According to PBEsol on HSE06 geometries, the nitrogen-scandium pair (NO–ScHf) in HfO2 (space group Pca2_1, No. 29) (charge +1, spin 1/2, on the O site with 3 Hf at a mean 2.10 Å, about C1 symmetry, nucleus: Hf with 6 O at 2.04 to 2.21 Å and 1 N at 2.19 Å, 2.19 Å from the atom with the most spin) (remark: the electron may be partly the host's own; the isotropic part lacks core polarization) has a ¹⁷⁷Hf isotropic hyperfine parameter a_iso of -13.3 MHz and a ¹⁷⁷Hf dipolar HFC A_dip (A∥ = A_iso + 2A_dip) of -0.17 MHz.